According to r2SCAN, the 13 O atoms (those within 4 Å of the defect) at an O vacancy holding one H (charge -1; as H on metal; the missing O was bonded to 2 In and 1 Ga; nearest metals In at 1.4 Å, In at 2.1 Å, Ga at 2.7 Å, Ga at 3.2 Å and Zn at 3.2 Å) in InGaZnO4 (amorphous, low density, 5.53 g/cm³) (remark: not checked against measurements; a learned potential made the glass; it may ionize in a larger cell; metals trap two of the electrons, and in HSE06 such forms are almost never as stable as charge +1; without the cell's charged background, about 0.2 eV higher per unit of positive charge) has a mean initial-state ΔE_B(O 1s) relative to the same atoms with no defect of -0.13 eV.